formula & theory & C-F bond distance to the departing ligand in the reactant complex [Å] & total bond order to the leaving ligand (Wiberg-Mayer analysis) & relaxed force constant of the bond that breaks [N/m] & Bader charge of the leaving ligand in the reactant [e] & electronic dissociation energy to unrelaxed fragments [kJ mol⁻¹] \\
\hline
gas-phase reaction CFCl3 → CCl3 + F & PBE0-D3(BJ) & 1.334 & 0.91 & 527 & -0.64 & 455 \\